{"compound": "Li2Sc2SiS6", "space_group": "Cc", "method": "MACE-MPA-0+D3(BJ) (machine-learned potential)", "remark": "doubtful: it relaxed to a cell whose proportions differ from the given one's by over 8%; without LO-TO splitting", "top optical phonon [cm-1]": 545}
{"compound": "strontium palladium arsenide SrPdAs", "space_group": "P-6m2", "method": "r²SCAN", "mean Fermi velocity [10⁵ m/s]": 6.093, "shear modulus (Hill average) [GPa]": 32.99, "Young's modulus (Hill average) [GPa]": 85.75, "elastic constant C11 [GPa]": 146.1, "elastic constant C12 [GPa]": 77.27, "elastic constant C13 [GPa]": 36.06}
{"compound": "AlSCl", "space_group": "R3m", "method": "r²SCAN+D3(BJ)", "bulk modulus [GPa]": 29}
{"compound": "C13H10N4Te5", "space_group": "C2", "method": "r²SCAN+D3(BJ)", "calculated smallest direct gap [eV]": 1.492}
{"compound": "calcium lanthanum ruthenium oxide Ca2LaRuO6", "space_group": "C2/m", "method": "r²SCAN", "energy of formation [eV/atom]": -2.65}
{"compound": "TeSe", "space_group": "P1", "system": "uniaxial strain ∥ [100]: +1%", "method": "HSE06+D3", "lattice constant a [Å]": 4.480, "lattice constant b [Å]": 4.514, "lattice constant c [Å]": 10.69, "density [g/cm³]": 5.413, "mean distance to the nearest neighbour [Å]": 2.507, "shortest distance from Se to its first shell of neighbours [Å]": 2.375}
{"compound": "tungsten cobalt boride W2CoB2", "space_group": "P4/mbm", "method": "MS-B86bl", "remark": "doubtful: it includes the strain energy of another functional's geometry", "energy of formation [eV/atom]": -0.35}
{"compound": "Mg-Hf-Ni compound MgHfNi4", "space_group": "F-43m", "method": "HSE06", "volume [Å³/atom]": 13.0}
{"compound": "K3AsP2", "space_group": "C2/c", "system": "+1.6% uniaxial deformation along [100], cell otherwise fixed", "method": "LDA", "energy relative to the unstrained cell [meV/atom]": 0.778, "uniaxial stress, positive in tension [GPa]": 0.519}
{"compound": "Tl3WO3F3", "space_group": "R3", "system": "at a pressure of 4 GPa", "method": "HSE06", "calculated band gap [eV]": 3.94}
{"compound": "cubic Sc3In", "method": "vdW-DF2", "elastic constant C44 [GPa]": 33.64, "Poisson's ratio (Hill average)": 0.288, "longitudinal speed of sound in a polycrystal [km/s]": 4.724, "transverse speed of sound in a polycrystal [km/s]": 2.577, "elastic Debye temperature [K]": 296.7, "experiment": "Sc3In (P63/mmc): Debye temperature = 343 K (from elastic constants, sound velocity)"}
{"compound": "HgZnSeTe", "space_group": "P1", "system": "P1 ordering, 58% unlike pairs", "method": "r²SCAN", "volume [Å³/atom]": 28.8}
{"compound": "W3MoSe6Te2", "space_group": "Pmm2", "system": "shear strain of +4.5% between the [010] and [001] directions", "method": "optB88-vdW", "mean electron mass [m_e]": 0.62}
{"compound": "B1 potassium bromide", "system": "+3% uniaxial deformation along [111], cell otherwise fixed", "method": "PBEsol", "mean distance to the nearest neighbour [Å]": 3.311, "shortest distance from Br to its first shell of neighbours [Å]": 3.311, "longest distance from Br to its first shell of neighbours [Å]": 3.311}
{"compound": "Mg-Zr compound Mg5Zr4", "space_group": "I4/mmm", "system": "(110) biaxial strain, ε = +1%", "method": "HSE06", "volume [Å³/atom]": 23.0}
{"compound": "Rb2AgHoF6", "space_group": "I4/m", "method": "SevenNet-l3i5 (machine-learned potential)", "energy of formation [eV/atom]": -3.02}